An O atom (bonded to 1 Ga and 3 Zn; 3.77 Å from the defect) at interstitial H (charge -1; as H on metal; nearest metals In at 1.8 Å, Zn at 2.0 Å, In at 2.2 Å, In at 2.7 Å and Zn at 2.8 Å) in InGaZnO4 in the amorphous phase was studied in r2SCAN (remark: not checked against measurements; a learned potential made the glass; usually not the lowest form at this charge; without the cell's charged background, about 0.2 eV higher per unit of positive charge; with the core hole its sign may differ), where its ΔEB(O 1s, initial state) with respect to the pristine-film O average equals -0.38 eV and its initial-state ΔBE(O 1s) vs. the same atom without the defect equals -0.46 eV.

An O atom (bonded to 4 In; 3.08 Å from the defect) at an O vacancy holding one H (charge +1; as H on metal; the missing O was bonded to 2 In and 1 Ga; nearest metals In at 1.9 Å, In at 2.1 Å, Ga at 2.6 Å, Ga at 3.1 Å and Ga at 3.3 Å) in amorphous indium gallium oxide with an atomic In:Ga ratio of 2:1 was studied in r2SCAN (remark: not checked against measurements; a learned potential made the glass; without the cell's charged background, about 0.2 eV higher per unit of positive charge; with the core hole its sign may differ), where its ΔEB(O 1s, initial state) with respect to the pristine-film O average equals -0.16 eV and its initial-state ΔBE(O 1s) vs. the same atom without the defect equals -0.09 eV.

An O atom (bonded to 2 In and 2 Zn; 3.37 Å from the defect) (the higher in shift of 2 such) at an O vacancy holding one H (charge +1; as H on metal; the missing O was bonded to 3 In; nearest metals In at 2.1 Å, In at 2.2 Å, In at 2.6 Å, Zn at 3.3 Å and Zn at 3.5 Å) in a-In–Ga–Zn–O with cation ratio In:Ga:Zn = 3:1:2 was studied in r2SCAN (remark: not checked against measurements; a learned potential made the glass; without the cell's charged background, about 0.2 eV higher per unit of positive charge; with the core hole its sign may differ), where its ΔEB(O 1s, initial state) with respect to the pristine-film O average equals 0.36 eV and its initial-state ΔBE(O 1s) vs. the same atom without the defect equals 0.00 eV.

Within r2SCAN, an O atom (bonded to 3 Zn; 2.81 Å from the defect) at an O vacancy holding two H (charge 0; as two H on metals; the missing O was bonded to 4 In; nearest metals In at 2.3 Å, In at 2.6 Å, In at 2.6 Å, In at 2.8 Å and Zn at 3.0 Å) in amorphous indium zinc oxide with an atomic In:Zn ratio of 1:2 (remark: not checked against measurements; a learned potential made the glass; with the core hole its sign may differ) is found to have a ΔEB(O 1s, initial state) with respect to the pristine-film O average of -0.79 eV and an initial-state ΔBE(O 1s) vs. the same atom without the defect of -0.20 eV.

An O atom (bonded to 1 In, 1 Ga and 2 Zn; 3.16 Å from the defect) at an O vacancy (charge 0; the missing O was bonded to 1 In, 1 Ga and 2 Zn; nearest metals Ga at 1.7 Å, Zn at 1.9 Å, Zn at 2.0 Å, In at 2.9 Å and Ga at 3.2 Å) in amorphous In-Ga-Zn oxide (In:Ga:Zn = 4:2:3) was studied in r2SCAN (remark: not checked against measurements; a learned potential made the glass; with the core hole its sign may differ), where its ΔEB(O 1s, initial state) with respect to the pristine-film O average equals -0.15 eV and its initial-state ΔBE(O 1s) vs. the same atom without the defect equals -0.04 eV.

Within r2SCAN, an O atom (bonded to 2 In and 1 Ga; 2.54 Å from the defect) at an O vacancy holding two H (charge 0; as two H on metals; the missing O was bonded to 1 In and 2 Ga; nearest metals Ga at 1.9 Å, In at 2.4 Å, In at 3.1 Å, Ga at 3.3 Å and Ga at 3.4 Å) in amorphous indium gallium oxide with an atomic In:Ga ratio of 1:2 (remark: not checked against measurements; a learned potential made the glass; includes a lasting rearrangement of the glass; with the core hole its sign may differ) is found to have a ΔEB(O 1s, initial state) with respect to the pristine-film O average of -1.15 eV and an initial-state ΔBE(O 1s) vs. the same atom without the defect of -0.33 eV.

An O atom (bonded to 1 Ga and 2 Zn; to 1 In, 1 Ga and 2 Zn without the defect; 2.65 Å from the defect) at interstitial H (charge -1; as a hydroxyl; nearest metals Zn at 2.4 Å, Zn at 2.4 Å, Zn at 2.6 Å, Zn at 2.7 Å and In at 2.7 Å) in a-In–Ga–Zn–O with cation ratio In:Ga:Zn = 1:3:6 was studied in r2SCAN (remark: not checked against measurements; a learned potential made the glass; it may ionize in a larger cell; metals trap two of the electrons, and in HSE06 such forms are almost never as stable as charge +1; without the cell's charged background, about 0.2 eV higher per unit of positive charge; with the core hole its sign may differ), where its ΔEB(O 1s, initial state) with respect to the pristine-film O average equals -0.27 eV and its initial-state ΔBE(O 1s) vs. the same atom without the defect equals -0.30 eV.

An O atom (bonded to 2 In and 2 Zn; 3.21 Å from the defect) at an O vacancy holding two H (charge 0; as two H on metals; the missing O was bonded to 2 In and 2 Zn; nearest metals Zn at 1.8 Å, In at 2.2 Å, In at 2.4 Å, Zn at 3.0 Å and Ga at 3.4 Å) in amorphous In-Ga-Zn oxide (In:Ga:Zn = 1:1:2) was studied in r2SCAN (remark: not checked against measurements; a learned potential made the glass; with the core hole its sign may differ), where its ΔEB(O 1s, initial state) with respect to the pristine-film O average equals 0.07 eV and its initial-state ΔBE(O 1s) vs. the same atom without the defect equals 0.00 eV.

An O atom (bonded to 3 In and 1 Ga; 2.51 Å from the defect) at interstitial H (charge -1; as H on metal; nearest metals In at 1.9 Å, In at 2.0 Å, Ga at 2.8 Å, Ga at 3.0 Å and In at 3.1 Å) in a-In–Ga–Zn–O with cation ratio In:Ga:Zn = 10:1:1 was studied in r2SCAN (remark: not checked against measurements; a learned potential made the glass; usually not the lowest form at this charge; without the cell's charged background, about 0.2 eV higher per unit of positive charge; with the core hole its sign may differ), where its ΔEB(O 1s, initial state) with respect to the pristine-film O average equals 0.13 eV and its initial-state ΔBE(O 1s) vs. the same atom without the defect equals -0.03 eV.

An O atom (bonded to 2 In, 1 Ga and 1 Zn; 3.08 Å from the defect) at an O vacancy holding one H (charge -1; as H on metal; the missing O was bonded to 4 In; nearest metals Ga at 1.7 Å, In at 1.7 Å, In at 1.8 Å, In at 3.2 Å and Zn at 3.6 Å) in a-In–Ga–Zn–O with cation ratio In:Ga:Zn = 4:1:1 was studied in r2SCAN (remark: not checked against measurements; a learned potential made the glass; it may ionize in a larger cell; metals trap two of the electrons, and in HSE06 such forms are almost never as stable as charge +1; without the cell's charged background, about 0.2 eV higher per unit of positive charge; with the core hole its sign may differ), where its ΔEB(O 1s, initial state) with respect to the pristine-film O average equals 0.24 eV and its initial-state ΔBE(O 1s) vs. the same atom without the defect equals -0.11 eV.

The model's only O atom bonded to two Zn, one Hf and one In in the amorphous In3GaZn2O8 in a stack of amorphous HfO2 on amorphous In3GaZn2O8 was studied in PBEsol on HSE06 geometries (remark: atoms' shifts narrowly missed their lab check; one small model of the interface), where its initial-state XPS shift of the O 1s line relative to its mean position within the amorphous In3GaZn2O8 equals -0.42 eV.

An O atom (bonded to 1 In and 2 Zn; to 1 In and 3 Zn without the defect; 2.86 Å from the defect) at interstitial H (charge -1; as a hydroxyl; nearest metals In at 2.6 Å, In at 2.6 Å, Zn at 2.7 Å, In at 2.7 Å and Zn at 2.7 Å) in amorphous indium zinc oxide with an atomic In:Zn ratio of 1:1 was studied in r2SCAN (remark: not checked against measurements; a learned potential made the glass; the structure isn't a minimum in HSE06; it may ionize in a larger cell; metals trap two of the electrons, and in HSE06 such forms are almost never as stable as charge +1; includes a lasting rearrangement of the glass; without the cell's charged background, about 0.2 eV higher per unit of positive charge; with the core hole its sign may differ), where its ΔEB(O 1s, initial state) with respect to the pristine-film O average equals -0.29 eV and its initial-state ΔBE(O 1s) vs. the same atom without the defect equals -0.40 eV.

Within r2SCAN, an O atom (bonded to 2 Ga and 1 Zn; 3.06 Å from the defect) at interstitial H (charge +1; as a hydroxyl; nearest metals Ga at 2.5 Å, In at 2.7 Å, Zn at 2.7 Å, In at 2.9 Å and Ga at 2.9 Å) in a-In–Ga–Zn–O with cation ratio In:Ga:Zn = 1:2:1 (remark: not checked against measurements; a learned potential made the glass; without the cell's charged background, about 0.2 eV higher per unit of positive charge; with the core hole its sign may differ) is found to have a ΔEB(O 1s, initial state) with respect to the pristine-film O average of -0.16 eV and an initial-state ΔBE(O 1s) vs. the same atom without the defect of -0.12 eV.

Within r2SCAN, an O atom (bonded to 1 In, 1 Ga and 1 Zn; 3.73 Å from the defect) at an O vacancy (charge 0; the missing O was bonded to 1 In, 1 Ga and 1 Zn; nearest metals In at 1.9 Å, Zn at 2.0 Å, Ga at 2.0 Å, Zn at 3.2 Å and Zn at 3.3 Å) in a-In–Ga–Zn–O with cation ratio In:Ga:Zn = 1:1:4 (remark: not checked against measurements; a learned potential made the glass; it may ionize in a larger cell; with the core hole its sign may differ) is found to have a ΔEB(O 1s, initial state) with respect to the pristine-film O average of 0.30 eV and an initial-state ΔBE(O 1s) vs. the same atom without the defect of 0.05 eV.

Within r2SCAN, an O atom (bonded to 3 In and 1 Ga; 2.84 Å from the defect) at an O vacancy holding two H (charge 0; as two H on metals; the missing O was bonded to 2 In, 1 Ga and 1 Zn; nearest metals Zn at 1.9 Å, In at 2.2 Å, Ga at 2.3 Å, In at 2.6 Å and Zn at 3.1 Å) in a-In–Ga–Zn–O with cation ratio In:Ga:Zn = 2:1:2 (remark: not checked against measurements; a learned potential made the glass; includes a lasting rearrangement of the glass; with the core hole its sign may differ) is found to have a ΔEB(O 1s, initial state) with respect to the pristine-film O average of 0.39 eV and an initial-state ΔBE(O 1s) vs. the same atom without the defect of 0.26 eV.

Within r2SCAN, an O atom (bonded to 1 In and 3 Zn; 3.01 Å from the defect) at an O vacancy holding one H (charge -1; as H on metal; the missing O was bonded to 4 Zn; nearest metals Zn at 1.8 Å, Zn at 1.9 Å, Zn at 2.2 Å, Zn at 2.8 Å and Zn at 3.4 Å) in amorphous indium zinc oxide with an atomic In:Zn ratio of 1:5 (remark: not checked against measurements; a learned potential made the glass; it may ionize in a larger cell; metals trap two of the electrons, and in HSE06 such forms are almost never as stable as charge +1; without the cell's charged background, about 0.2 eV higher per unit of positive charge; with the core hole its sign may differ) is found to have a ΔEB(O 1s, initial state) with respect to the pristine-film O average of 0.27 eV and an initial-state ΔBE(O 1s) vs. the same atom without the defect of -0.04 eV.

Within r2SCAN, an O atom (bonded to 1 Ga and 3 Zn; 2.89 Å from the defect) at an O vacancy holding one H (charge +1; as H on metal; the missing O was bonded to 1 In and 2 Zn; nearest metals Zn at 2.0 Å, Zn at 2.2 Å, In at 2.5 Å, Zn at 3.0 Å and In at 3.1 Å) in a-In–Ga–Zn–O with cation ratio In:Ga:Zn = 2:1:3 (remark: not checked against measurements; a learned potential made the glass; without the cell's charged background, about 0.2 eV higher per unit of positive charge; with the core hole its sign may differ) is found to have a ΔEB(O 1s, initial state) with respect to the pristine-film O average of -0.04 eV and an initial-state ΔBE(O 1s) vs. the same atom without the defect of -0.09 eV.

Within r2SCAN, an O atom (bonded to 1 In and 2 Ga; 2.67 Å from the defect) at an O vacancy holding two H (charge +2; as one H on metal and a hydroxyl; the missing O was bonded to 1 In and 2 Ga; nearest metals Ga at 1.8 Å, Ga at 1.9 Å, In at 2.4 Å, Ga at 3.4 Å and In at 3.8 Å) in amorphous indium gallium oxide with an atomic In:Ga ratio of 1:1 (remark: not checked against measurements; a learned potential made the glass; without the cell's charged background, about 0.2 eV higher per unit of positive charge; with the core hole its sign may differ) is found to have a ΔEB(O 1s, initial state) with respect to the pristine-film O average of 0.94 eV and an initial-state ΔBE(O 1s) vs. the same atom without the defect of 0.49 eV.

An O atom (bonded to 3 In and 1 Zn; 3.02 Å from the defect) at an O vacancy (charge +2; the missing O was bonded to 2 In and 2 Ga; nearest metals In at 2.2 Å, In at 2.5 Å, Ga at 2.5 Å, Ga at 2.6 Å and In at 3.0 Å) in a-In–Ga–Zn–O with cation ratio In:Ga:Zn = 2:1:1 was studied in r2SCAN (remark: not checked against measurements; a learned potential made the glass; includes a lasting rearrangement of the glass; without the cell's charged background, about 0.2 eV higher per unit of positive charge; with the core hole its sign may differ), where its ΔEB(O 1s, initial state) with respect to the pristine-film O average equals 0.02 eV and its initial-state ΔBE(O 1s) vs. the same atom without the defect equals 0.07 eV.

Within r2SCAN, an O atom (bonded to 1 In, 1 Ga and 2 Zn; 3.41 Å from the defect) at an O vacancy holding one H (charge +1; as H on metal; the missing O was bonded to 2 In and 2 Zn; nearest metals Zn at 2.0 Å, In at 2.2 Å, Zn at 2.2 Å, In at 2.3 Å and Ga at 3.7 Å) in a-In–Ga–Zn–O with cation ratio In:Ga:Zn = 5:1:6 (remark: not checked against measurements; a learned potential made the glass; without the cell's charged background, about 0.2 eV higher per unit of positive charge; with the core hole its sign may differ) is found to have a ΔEB(O 1s, initial state) with respect to the pristine-film O average of 0.53 eV and an initial-state ΔBE(O 1s) vs. the same atom without the defect of -0.02 eV.